Relaxed structures from a DFT study of these cases:
- C on Si's site with added H near the interface of nitrided SiO2 on the polar faces of 4H-SiC
- C on Si's site near the interface of nitrided SiO2 on the polar faces of 4H-SiC

They can include metastable forms and reference structures, such as a clean host or a free molecule. Learned potentials proposed many of the starting structures, and made any amorphous part.

A periodic cell (C84H4N13O62Si121, net moment 1 μB), relaxed in r2SCAN:
284
Lattice="11.0972 0 0 -0.4268 11.089 0 -0.4669 -0.38 26.8402" pbc="T T T"
C 7.99 0.706 0.544
C 2.029 2.063 0.718
C 3.29 7.29 0.692
C 0.212 7.952 0.682
C 10.133 2.944 0.798
C 6.342 6.519 0.754
N 5.009 1.383 0.923
C 1.22 5.062 0.865
N 8.379 8.791 0.885
N 5.41 9.57 0.865
N 2.454 10.255 0.942
N 10.548 10.976 0.898
N 7.098 3.613 0.972
N 4.197 4.289 0.973
N 9.255 5.828 1.004
Si 9.733 1.14 1.308
Si 6.685 1.908 1.349
Si 5.031 7.857 1.278
Si 1.999 8.555 1.327
Si 10.05 9.293 1.292
Si 7.108 10.012 1.252
Si 1.581 0.329 1.361
Si 3.761 2.594 1.361
Si 0.767 3.337 1.426
Si 8.78 4.141 1.43
Si 5.846 4.782 1.437
Si 2.949 5.519 1.427
Si 8.052 7.08 1.4
Si 4.143 10.763 1.36
Si -0.154 6.254 1.464
C 1.583 0.384 3.25
C 9.688 1.139 3.212
C 6.714 1.863 3.241
C 4.998 7.778 3.197
C 1.998 8.502 3.226
C 10.13 9.244 3.207
C 7.134 10.034 3.183
C 4.148 10.739 3.248
C 3.718 2.598 3.259
C 0.75 3.34 3.292
C 8.835 4.094 3.298
C 5.86 4.834 3.303
C 2.888 5.569 3.295
C -0.115 6.293 3.315
C 7.984 7.062 3.276
Si 8.843 10.492 3.842
Si 6.283 0.146 3.875
Si 3.293 0.875 3.889
Si 0.305 1.611 3.882
Si 8.412 2.36 3.887
Si 5.432 3.096 3.898
Si 2.458 3.835 3.912
Si 10.551 4.567 3.92
Si 7.561 5.335 3.921
Si 4.588 6.069 3.906
Si 1.596 6.792 3.905
Si 9.694 7.543 3.902
Si 6.704 8.303 3.858
Si 3.716 9.011 3.86
Si 0.727 9.743 3.869
C 8.843 10.487 5.75
C 6.284 0.146 5.777
C 3.298 0.881 5.783
C 0.306 1.615 5.774
C 8.417 2.36 5.781
C 5.439 3.102 5.789
C 2.453 3.842 5.797
C 10.553 4.576 5.8
C 7.562 5.332 5.804
C 4.585 6.071 5.795
C 1.593 6.796 5.796
C 9.693 7.543 5.79
C 6.701 8.29 5.769
C 3.718 9.011 5.77
C 0.734 9.742 5.767
Si 1.588 0.378 6.389
Si 9.695 1.119 6.387
Si 6.713 1.868 6.413
Si 3.734 2.609 6.408
Si 0.74 3.343 6.404
Si 8.838 4.092 6.406
Si 5.857 4.833 6.423
Si 2.881 5.571 6.416
Si -0.123 6.31 6.408
Si 7.984 7.057 6.417
Si 5 7.792 6.417
Si 2.014 8.519 6.413
Si 10.124 9.264 6.403
Si 7.136 10.007 6.401
Si 4.151 10.737 6.405
C 1.593 0.375 8.267
C 9.695 1.116 8.266
C 6.714 1.874 8.306
C 3.741 2.615 8.287
C 0.74 3.348 8.285
C 8.833 4.1 8.281
C 5.853 4.833 8.317
C 2.882 5.573 8.299
C -0.127 6.316 8.286
C 7.987 7.055 8.313
C 4.999 7.788 8.314
C 2.014 8.52 8.311
C 10.127 9.268 8.296
C 7.137 10.005 8.298
C 4.152 10.738 8.303
Si -0.111 -0.095 8.918
Si 7.995 0.64 8.931
Si 5.004 1.379 8.934
Si 2.04 2.091 8.877
Si 10.099 2.848 8.867
Si 7.137 3.604 8.939
Si 1.168 5.103 8.895
Si 9.273 5.816 8.936
Si 0.3 8.029 8.941
Si 8.423 8.783 8.936
Si 5.432 9.506 8.944
Si 2.442 10.245 8.934
Si 4.147 4.338 8.954
Si 6.279 6.559 8.952
Si 3.292 7.291 8.957
C 2.05 2.081 10.733
C 10.092 2.848 10.719
C -0.104 -0.084 10.814
C 7.997 0.646 10.831
C 5 1.382 10.833
C 7.142 3.612 10.837
C 1.167 5.114 10.762
C 9.277 5.814 10.843
C 0.29 8.023 10.848
C 8.431 8.792 10.831
C 2.443 10.241 10.836
C 4.145 4.343 10.87
C 6.283 6.562 10.857
C 3.281 7.288 10.874
C 5.432 9.498 10.852
Si 0.74 3.338 11.159
Si 9.72 1.153 11.435
Si 6.708 1.885 11.443
Si 8.872 4.076 11.447
Si 4.153 10.741 11.445
Si 1.598 0.394 11.462
Si 3.699 2.607 11.464
Si 5.866 4.836 11.487
Si 2.84 5.56 11.506
Si -0.115 6.287 11.499
Si 8.006 7.07 11.452
Si 4.987 7.769 11.497
Si 1.978 8.527 11.473
Si 10.144 9.296 11.461
Si 7.147 10.011 11.46
C 0.746 3.3 12.886
C 9.737 1.182 13.338
C 6.691 1.895 13.315
C 8.034 7.107 13.322
C 4.166 10.727 13.347
C 1.571 0.244 13.427
C 3.661 2.595 13.378
C 8.906 4.061 13.371
C 5.899 4.85 13.402
C 4.933 7.755 13.441
C 1.841 8.659 13.397
C 10.323 9.373 13.381
C 7.177 10.018 13.353
C 2.804 5.554 13.453
C -0.123 6.253 13.455
C 0.734 9.803 13.528
Si 6.298 0.168 13.945
Si 0.377 1.78 13.9
Si 8.415 2.366 13.94
Si 2.206 3.742 13.909
Si -0.364 4.364 13.92
Si 7.675 5.359 13.933
Si 3.629 9.04 13.865
Si 3.302 0.841 14.005
Si 5.415 3.128 13.992
Si 9.756 7.641 14.004
Si 6.713 8.293 13.979
Si 8.911 10.562 13.977
Si 4.537 5.974 14.072
Si 1.524 6.804 14.129
C 0.747 3.265 15.207
O 7.927 5.481 15.546
H 6.694 8.29 15.466
O 3.655 0.93 15.624
O 8.382 2.187 15.579
O 3.433 8.982 15.597
O 8.594 10.746 15.604
N 6.313 0.385 15.699
O 4.542 5.684 15.714
N 9.541 7.797 15.712
N 5.37 3.099 15.752
N 1.575 6.836 15.905
Si 7.946 0.741 16.211
H 4.194 9.059 16.195
Si 5.064 1.458 16.287
H 0.733 3.235 16.296
N 0.724 9.554 16.275
Si 8.992 6.33 16.432
Si 1.946 8.482 16.46
Si 4.998 4.485 16.745
O 10.336 5.391 16.661
Si -0.621 8.775 16.863
Si 0.566 6.199 17.207
O 6.101 5.16 17.733
O 7.92 0.843 17.79
O 3.896 3.899 17.824
O 8.223 6.738 17.764
O 2.769 8.305 17.85
O 4.919 1.498 17.903
O -0.072 7.551 17.854
O 9.572 9.537 17.996
Si 6.876 6.33 18.535
O 1.149 5.563 18.611
Si 3.971 2.549 18.739
O 5.965 7.67 18.695
O 0.286 0.523 18.797
O 2.503 1.904 18.903
Si 7.625 0.399 19.308
Si 9.966 10.415 19.282
Si 2.529 8.78 19.379
O 2.109 10.338 19.357
O 6.064 10.315 19.354
Si 1.729 0.644 19.519
Si 5.575 8.813 19.783
O 9.025 -0.121 19.886
O 7.423 5.797 19.95
Si 0.679 6.327 20.014
O 7.342 1.757 20.134
O 10.139 6.173 20.138
O 1.468 7.772 20.082
O 3.989 8.748 20.068
O 4.568 2.774 20.214
O -0.407 9.759 20.618
Si 8.792 5.507 20.77
O 8.895 3.88 20.894
O 1.441 0.808 21.124
O 6.29 8.409 21.166
Si 7.867 2.707 21.351
O 1.19 5.616 21.39
Si 5.084 2.602 21.734
Si 0.21 10.665 21.838
O 6.494 3.388 21.902
O 5.412 1.063 22.151
O 8.56 6.147 22.228
O 7.63 10.386 22.192
O 8.587 1.822 22.506
Si 6.624 9.182 22.532
O 3.938 3.105 22.741
O 10.542 0.109 22.772
O 1.25 9.9 22.82
Si 8.978 0.332 23.008
Si 1.282 5.771 22.991
O 5.309 9.799 23.233
O 2.339 6.91 23.436
Si 5.277 0.225 23.529
Si 7.722 6.593 23.512
O 7.317 8.145 23.513
O 1.807 4.369 23.576
O 6.394 5.679 23.67
O -0.11 6.133 23.722
O 3.721 0.207 23.888
Si 3.166 3.652 24.039
Si 2.033 10.345 24.173
O 8.644 0.017 24.581
O 4.583 7.302 24.68
O 6.149 0.854 24.765
O 4.194 4.662 24.774
Si 5.288 5.846 24.826
O 8.63 6.505 24.826
Si 2.986 7.508 24.783
O 2.566 9.041 24.94
O 1.506 0.118 25.144
O 2.645 2.52 25.071
Si 10.131 6.045 25.092
O -0.057 2.144 25.21
O 8.268 2.373 25.35
Si 7.606 0.866 25.509
O 10.004 4.462 25.46
Si 1.42 1.644 25.685
Si 9.737 2.908 25.819
O 2.532 6.685 26.117
O -0.283 7.146 26.112
O 6.121 5.857 26.206
H 0.8 4.688 26.615

A periodic cell (C84H4N13O62Si121, charge -1), relaxed in r2SCAN:
284
Lattice="11.0972 0 0 -0.4268 11.089 0 -0.4669 -0.38 26.8402" pbc="T T T"
C 7.989 0.709 0.543
C 2.029 2.066 0.72
C 3.29 7.29 0.692
C 0.212 7.953 0.681
C 10.133 2.945 0.798
C 6.341 6.521 0.755
N 5.008 1.385 0.92
C 1.22 5.064 0.864
N 8.378 8.792 0.881
N 5.409 9.571 0.862
N 2.454 10.256 0.94
N 10.547 10.977 0.895
N 7.097 3.616 0.968
N 4.197 4.291 0.971
N 9.254 5.83 0.999
Si 9.733 1.141 1.311
Si 5.03 7.859 1.282
Si 1.999 8.556 1.329
Si 10.05 9.294 1.294
Si 7.107 10.013 1.254
Si 1.58 0.33 1.365
Si 6.684 1.91 1.351
Si 3.762 2.596 1.365
Si 0.767 3.339 1.429
Si 8.78 4.143 1.431
Si 5.845 4.783 1.439
Si 2.948 5.52 1.431
Si 8.052 7.082 1.401
Si 4.143 10.764 1.362
Si -0.154 6.256 1.465
C 1.582 0.385 3.248
C 9.687 1.142 3.21
C 6.713 1.865 3.238
C 4.997 7.78 3.196
C 1.997 8.503 3.223
C 10.13 9.245 3.204
C 7.133 10.036 3.18
C 4.147 10.741 3.245
C 3.717 2.599 3.257
C 0.749 3.342 3.291
C 8.834 4.097 3.294
C 5.859 4.836 3.301
C 2.887 5.571 3.294
C -0.116 6.295 3.312
C 7.983 7.064 3.273
Si 8.842 10.495 3.844
Si 6.282 0.149 3.877
Si 3.292 0.877 3.892
Si 0.304 1.613 3.885
Si 8.41 2.362 3.889
Si 5.43 3.098 3.902
Si 2.457 3.836 3.916
Si 10.55 4.569 3.923
Si 7.56 5.337 3.924
Si 4.587 6.071 3.909
Si 1.595 6.793 3.908
Si 9.693 7.545 3.904
Si 6.703 8.305 3.861
Si 3.715 9.014 3.863
Si 0.726 9.745 3.872
C 8.841 10.49 5.745
C 6.283 0.149 5.772
C 3.296 0.883 5.78
C 0.304 1.617 5.77
C 8.415 2.363 5.777
C 5.436 3.104 5.787
C 2.451 3.844 5.795
C 10.551 4.578 5.796
C 7.56 5.334 5.801
C 4.583 6.073 5.794
C 1.591 6.798 5.793
C 9.692 7.545 5.786
C 6.699 8.292 5.766
C 3.717 9.013 5.766
C 0.732 9.744 5.762
Si 1.587 0.379 6.394
Si 9.693 1.122 6.389
Si 6.711 1.871 6.417
Si 3.732 2.61 6.414
Si 0.739 3.345 6.41
Si 8.837 4.095 6.409
Si 5.855 4.835 6.428
Si 2.878 5.572 6.421
Si -0.125 6.311 6.41
Si 7.983 7.06 6.42
Si 4.999 7.795 6.421
Si 2.013 8.522 6.418
Si 10.123 9.267 6.406
Si 7.134 10.01 6.404
Si 4.15 10.74 6.408
C 1.591 0.376 8.263
C 9.692 1.121 8.259
C 6.711 1.877 8.303
C 3.738 2.617 8.286
C 0.738 3.349 8.283
C 8.83 4.103 8.279
C 5.85 4.836 8.316
C 2.879 5.574 8.296
C -0.13 6.317 8.28
C 7.985 7.057 8.309
C 4.998 7.791 8.309
C 2.013 8.522 8.305
C 10.125 9.272 8.289
C 7.134 10.008 8.293
C 4.152 10.741 8.294
Si -0.114 -0.09 8.921
Si 7.993 0.643 8.931
Si 5 1.379 8.94
Si 2.038 2.089 8.892
Si 10.099 2.851 8.869
Si 7.134 3.607 8.941
Si 1.165 5.105 8.899
Si 9.272 5.82 8.937
Si 0.298 8.033 8.943
Si 8.422 8.787 8.941
Si 5.429 9.51 8.948
Si 2.443 10.248 8.94
Si 4.143 4.339 8.96
Si 6.277 6.564 8.956
Si 3.29 7.294 8.967
C 2.041 2.063 10.735
C 10.09 2.854 10.717
C -0.121 -0.07 10.799
C 7.993 0.652 10.826
C 4.996 1.382 10.834
C 7.14 3.615 10.835
C 1.164 5.114 10.763
C 9.274 5.818 10.841
C 0.283 8.016 10.83
C 8.437 8.798 10.821
C 5.431 9.501 10.848
C 2.458 10.241 10.819
C 4.142 4.342 10.87
C 6.28 6.567 10.856
C 3.274 7.294 10.863
Si 0.748 3.328 11.16
Si 9.719 1.155 11.428
Si 6.702 1.886 11.442
Si 8.871 4.079 11.444
Si 8.006 7.084 11.439
Si 7.148 10.01 11.448
Si 1.58 0.317 11.514
Si 3.683 2.599 11.464
Si 5.862 4.84 11.486
Si 2.841 5.573 11.502
Si -0.115 6.297 11.488
Si 4.971 7.775 11.5
Si 1.95 8.559 11.499
Si 10.188 9.316 11.479
Si 4.145 10.738 11.458
C 0.746 3.312 12.886
C 0.733 9.807 13.242
C 9.739 1.188 13.333
C 6.691 1.897 13.313
C 8.032 7.114 13.324
C 7.166 10.025 13.339
C 1.57 0.28 13.432
C 3.661 2.601 13.38
C 8.906 4.065 13.37
C 5.901 4.855 13.404
C 2.804 5.561 13.447
C 4.929 7.759 13.435
C 1.851 8.63 13.368
C 10.288 9.374 13.376
C 4.152 10.724 13.351
C -0.124 6.266 13.472
Si 6.276 0.165 13.938
Si 0.394 1.783 13.897
Si 8.417 2.364 13.933
Si 2.209 3.754 13.904
Si -0.36 4.37 13.919
Si 7.673 5.359 13.922
Si 9.762 7.653 13.926
Si 6.682 8.302 13.946
Si 8.905 10.564 13.947
Si 3.29 0.841 14.01
Si 5.411 3.129 13.987
Si 3.603 9.036 13.963
Si 4.535 5.991 14.067
Si 1.543 6.84 14.116
C 0.742 3.287 15.206
H 6.728 8.298 15.44
O 7.943 5.482 15.547
O 3.651 0.956 15.631
O 8.405 2.179 15.577
O 3.472 8.979 15.59
O 8.581 10.716 15.594
N 6.323 0.4 15.688
O 4.54 5.676 15.711
N 5.379 3.097 15.751
N 9.474 7.85 15.763
H 8.608 8.405 15.796
N 1.577 6.868 15.894
Si 7.943 0.736 16.194
Si 5.068 1.448 16.28
H 0.729 3.263 16.296
N 0.821 9.562 16.345
Si 2.123 8.53 16.405
Si 8.998 6.268 16.475
O 10.379 5.428 16.632
Si 4.99 4.478 16.731
Si -0.482 8.82 16.964
Si 0.632 6.228 17.197
O 6.098 5.146 17.733
O 7.936 0.826 17.781
O 3.893 3.896 17.823
O 8.213 6.726 17.775
O 4.941 1.502 17.905
O -0.102 7.516 17.881
O 2.747 8.211 17.885
O 9.609 9.554 18.019
Si 6.855 6.314 18.545
O 1.165 5.562 18.612
Si 3.982 2.543 18.728
O 5.964 7.656 18.716
O 0.277 0.555 18.844
O 2.52 1.888 18.908
Si 7.611 0.395 19.291
Si 9.963 10.442 19.314
Si 2.521 8.753 19.37
O 2.088 10.312 19.351
O 6.053 10.314 19.356
Si 1.745 0.633 19.526
Si 5.555 8.812 19.779
O 9.003 -0.125 19.894
O 7.423 5.773 19.951
Si 0.681 6.319 20.012
O 7.332 1.754 20.122
O 10.139 6.15 20.14
O 1.449 7.769 20.115
O 3.975 8.749 20.089
O 4.568 2.779 20.212
O -0.419 9.774 20.647
Si 8.793 5.49 20.77
O 8.896 3.863 20.899
O 1.479 0.796 21.14
O 6.283 8.415 21.163
Si 7.859 2.694 21.345
O 1.187 5.596 21.39
Si 5.078 2.6 21.727
O 6.491 3.381 21.902
Si 0.223 10.674 21.855
O 5.407 1.062 22.15
O 8.558 6.133 22.227
O 7.662 10.358 22.204
O 8.571 1.807 22.502
Si 6.629 9.175 22.53
O 3.935 3.104 22.739
O 10.558 0.138 22.785
O 1.247 9.892 22.84
Si 8.986 0.327 23.015
Si 1.279 5.766 22.987
O 5.324 9.805 23.239
O 2.332 6.91 23.434
Si 5.282 0.227 23.531
Si 7.72 6.578 23.512
O 7.305 8.125 23.512
O 1.806 4.369 23.584
O 6.397 5.659 23.674
O -0.113 6.13 23.719
O 3.727 0.201 23.895
Si 3.165 3.648 24.04
Si 2.039 10.341 24.185
O 8.647 0.017 24.587
O 4.583 7.292 24.662
O 6.154 0.862 24.763
O 4.196 4.654 24.776
Si 5.289 5.838 24.825
O 8.631 6.499 24.824
Si 2.988 7.501 24.78
O 2.576 9.035 24.946
O 2.646 2.513 25.068
Si 10.132 6.044 25.093
O 1.512 0.115 25.154
O -0.055 2.141 25.21
O 8.272 2.375 25.346
Si 7.609 0.869 25.513
O 10.008 4.46 25.456
Si 1.422 1.642 25.691
Si 9.74 2.907 25.822
O 2.539 6.679 26.115
O -0.283 7.147 26.108
O 6.119 5.862 26.204
H 0.802 4.689 26.614

A periodic cell (C84H4N13O62Si121, charge -1), relaxed in r2SCAN:
284
Lattice="11.0972 0 0 -0.4268 11.089 0 -0.4669 -0.38 26.8402" pbc="T T T"
C 7.989 0.707 0.543
C 2.029 2.064 0.718
C 3.29 7.29 0.694
C 0.212 7.952 0.683
C 10.133 2.944 0.798
C 6.341 6.519 0.756
N 5.009 1.383 0.921
C 1.22 5.063 0.864
N 8.378 8.79 0.883
N 5.409 9.57 0.864
N 2.454 10.255 0.94
N 10.548 10.976 0.896
N 7.098 3.614 0.97
N 4.197 4.29 0.971
N 9.254 5.829 1.002
Si 9.733 1.14 1.311
Si 5.03 7.857 1.284
Si 1.999 8.555 1.331
Si 10.05 9.293 1.296
Si 7.107 10.011 1.256
Si 1.581 0.329 1.365
Si 6.684 1.909 1.352
Si 3.762 2.594 1.365
Si 0.767 3.338 1.429
Si 8.78 4.141 1.433
Si 5.845 4.782 1.44
Si 2.948 5.519 1.431
Si 8.052 7.08 1.403
Si 4.143 10.763 1.363
Si -0.154 6.255 1.467
C 1.583 0.384 3.248
C 9.688 1.14 3.211
C 6.714 1.863 3.24
C 4.998 7.778 3.197
C 1.998 8.502 3.225
C 10.13 9.244 3.206
C 7.134 10.034 3.182
C 4.148 10.739 3.247
C 3.718 2.598 3.258
C 0.75 3.34 3.292
C 8.835 4.095 3.296
C 5.86 4.834 3.303
C 2.887 5.569 3.295
C -0.115 6.293 3.314
C 7.984 7.062 3.276
Si 8.843 10.493 3.847
Si 6.283 0.147 3.878
Si 3.293 0.876 3.893
Si 0.305 1.611 3.886
Si 8.411 2.36 3.89
Si 5.431 3.096 3.903
Si 2.458 3.835 3.917
Si 10.551 4.567 3.924
Si 7.561 5.335 3.925
Si 4.588 6.069 3.911
Si 1.596 6.792 3.91
Si 9.694 7.544 3.907
Si 6.704 8.303 3.863
Si 3.716 9.012 3.865
Si 0.727 9.743 3.874
C 8.843 10.487 5.748
C 6.285 0.147 5.774
C 3.298 0.881 5.782
C 0.306 1.615 5.772
C 8.417 2.361 5.779
C 5.438 3.102 5.788
C 2.453 3.842 5.796
C 10.553 4.576 5.798
C 7.562 5.332 5.803
C 4.585 6.071 5.795
C 1.593 6.796 5.795
C 9.693 7.543 5.789
C 6.701 8.29 5.769
C 3.718 9.011 5.769
C 0.734 9.742 5.765
Si 1.588 0.377 6.396
Si 9.695 1.119 6.392
Si 6.713 1.868 6.418
Si 3.733 2.608 6.415
Si 0.74 3.342 6.411
Si 8.838 4.092 6.411
Si 5.856 4.833 6.43
Si 2.88 5.571 6.423
Si -0.123 6.309 6.413
Si 7.984 7.057 6.423
Si 5 7.793 6.424
Si 2.014 8.52 6.421
Si 10.125 9.265 6.41
Si 7.136 10.007 6.407
Si 4.152 10.738 6.409
C 1.593 0.373 8.266
C 9.695 1.117 8.262
C 6.714 1.874 8.305
C 3.74 2.614 8.287
C 0.74 3.346 8.284
C 8.833 4.1 8.281
C 5.852 4.833 8.318
C 2.881 5.573 8.299
C -0.127 6.315 8.284
C 7.987 7.054 8.311
C 4.999 7.789 8.313
C 2.014 8.52 8.309
C 10.128 9.268 8.294
C 7.138 10.006 8.296
C 4.155 10.738 8.297
Si -0.111 -0.094 8.927
Si 7.996 0.64 8.936
Si 5.003 1.378 8.939
Si 2.039 2.087 8.893
Si 10.101 2.848 8.872
Si 7.137 3.605 8.943
Si 1.167 5.102 8.901
Si 9.274 5.817 8.941
Si 8.424 8.783 8.946
Si 5.433 9.507 8.95
Si 2.445 10.245 8.942
Si 4.145 4.337 8.961
Si 6.279 6.561 8.957
Si 3.29 7.293 8.972
Si 0.301 8.029 8.95
C 2.043 2.061 10.736
C 10.092 2.85 10.72
C -0.117 -0.076 10.805
C 7.996 0.648 10.832
C 5 1.383 10.834
C 7.143 3.612 10.837
C 1.166 5.11 10.762
C 9.276 5.815 10.843
C 0.285 8.013 10.84
C 8.438 8.793 10.825
C 2.463 10.242 10.824
C 4.143 4.34 10.871
C 6.282 6.563 10.858
C 3.272 7.295 10.871
C 5.436 9.499 10.852
Si 0.749 3.326 11.162
Si 9.723 1.151 11.437
Si 6.707 1.884 11.444
Si 8.874 4.077 11.448
Si 4.152 10.74 11.446
Si 1.583 0.32 11.513
Si 3.684 2.599 11.464
Si 5.864 4.836 11.487
Si 2.84 5.57 11.503
Si -0.113 6.291 11.499
Si 8.01 7.08 11.451
Si 4.976 7.77 11.494
Si 1.941 8.568 11.512
Si 10.181 9.309 11.49
Si 7.155 10.005 11.459
C 0.747 3.306 12.888
C 0.74 9.806 13.249
C 9.741 1.183 13.341
C 6.693 1.894 13.316
C 8.035 7.107 13.324
C 4.16 10.727 13.349
C 1.575 0.276 13.433
C 3.664 2.598 13.38
C 8.908 4.063 13.37
C 5.901 4.85 13.402
C 4.937 7.755 13.44
C 1.858 8.633 13.408
C 10.296 9.369 13.377
C 7.176 10.019 13.352
C 2.807 5.554 13.451
C -0.121 6.262 13.456
Si 6.294 0.164 13.939
Si 0.392 1.782 13.902
Si 8.421 2.365 13.937
Si 2.208 3.748 13.907
Si -0.359 4.374 13.918
Si 7.677 5.361 13.929
Si 3.621 9.032 13.862
Si 3.287 0.844 14.005
Si 5.414 3.128 13.985
Si 9.758 7.657 14.003
Si 6.713 8.294 13.973
Si 8.92 10.553 13.973
Si 4.537 5.978 14.065
Si 1.533 6.816 14.123
C 0.746 3.286 15.208
O 7.927 5.477 15.547
H 6.695 8.292 15.462
O 3.659 0.932 15.629
O 8.379 2.191 15.58
O 3.443 8.992 15.605
O 8.594 10.748 15.606
N 6.315 0.384 15.698
O 4.547 5.686 15.713
N 9.55 7.785 15.722
N 5.374 3.099 15.75
N 1.576 6.831 15.912
Si 7.948 0.742 16.202
H 4.198 9.117 16.201
Si 5.067 1.458 16.28
H 0.733 3.264 16.298
N 0.73 9.55 16.306
Si 8.996 6.321 16.43
Si 1.956 8.482 16.448
Si 4.997 4.484 16.735
O 10.334 5.379 16.677
Si -0.613 8.762 16.869
Si 0.568 6.194 17.205
O 6.094 5.153 17.74
O 7.923 0.845 17.786
O 3.893 3.899 17.821
O 8.224 6.724 17.768
O 2.777 8.298 17.849
O 4.925 1.499 17.902
O -0.079 7.534 17.873
O 9.569 9.524 18.004
Si 6.875 6.323 18.53
O 1.152 5.556 18.616
Si 3.973 2.548 18.728
O 5.967 7.666 18.697
O 0.286 0.52 18.799
O 2.506 1.901 18.902
Si 7.628 0.398 19.297
Si 9.965 10.41 19.278
Si 2.532 8.777 19.37
O 2.113 10.336 19.364
O 6.068 10.313 19.355
Si 1.731 0.641 19.513
Si 5.575 8.81 19.779
O 9.026 -0.117 19.886
O 7.416 5.794 19.954
Si 0.675 6.333 20.002
O 7.339 1.752 20.133
O 10.135 6.175 20.144
O 1.471 7.774 20.086
O 3.991 8.749 20.07
O 4.564 2.774 20.21
O -0.411 9.759 20.622
Si 8.788 5.507 20.766
O 8.892 3.878 20.893
O 1.441 0.809 21.121
O 6.289 8.408 21.165
Si 7.865 2.704 21.346
O 1.183 5.622 21.387
Si 5.081 2.6 21.726
Si 0.21 10.668 21.834
O 6.491 3.384 21.901
O 5.41 1.062 22.149
O 8.556 6.141 22.229
O 7.634 10.381 22.194
O 8.583 1.821 22.504
Si 6.624 9.181 22.529
O 3.938 3.104 22.739
O 10.544 0.114 22.773
O 1.25 9.904 22.819
Si 8.979 0.332 23.007
Si 1.277 5.773 22.984
O 5.312 9.801 23.233
O 2.333 6.912 23.436
Si 5.279 0.226 23.528
Si 7.72 6.59 23.512
O 7.315 8.141 23.512
O 1.806 4.371 23.568
O 6.392 5.677 23.671
O -0.113 6.132 23.722
O 3.723 0.207 23.89
Si 3.163 3.653 24.034
Si 2.032 10.347 24.172
O 8.644 0.018 24.58
O 4.58 7.302 24.671
O 6.152 0.856 24.762
O 4.19 4.663 24.77
Si 5.285 5.847 24.825
O 8.628 6.503 24.826
Si 2.983 7.508 24.782
O 2.565 9.042 24.937
O 1.506 0.12 25.142
O 2.641 2.522 25.066
Si 10.129 6.045 25.094
O -0.058 2.144 25.209
O 8.269 2.373 25.348
Si 7.608 0.866 25.511
O 10.003 4.461 25.458
Si 1.42 1.645 25.687
Si 9.737 2.908 25.822
O 2.534 6.686 26.116
O -0.285 7.147 26.111
O 6.115 5.861 26.204
H 0.801 4.688 26.615
